Calculated properties

## monoclinic hafnia, La–F defect pair (La_Hf–F_O), charge -1, spin 1/2, on the O site with 3 Hf at a mean 2.08 Å, about C1 symmetry, nucleus: Hf with 7 O at 2.04 to 2.25 Å, 5.62 Å from the atom with the most spin
DD-PBE0 on HSE06 geometries results
remark: hardly checked against measurements for such a metal; this charge is never the stable one; the orbital term is left out, and may be large; the isotropic part lacks core polarization
isotropic ¹⁷⁷Hf hyperfine coupling a: 17.4 MHz
axial ¹⁷⁷Hf hyperfine coupling b (A∥ = a + 2b): -0.43 MHz